Within HSE06+D3(BJ), In2Ga2Se3Te in Cm (+1% biaxial strain in the (100) plane) is found to have a V/N of 27.5 Å^3/atom. Within SevenNet-l3i5 (machine-learned potential), CuAl₄ in No. 166 is found to have a V/N of 15.2 Å^3/atom.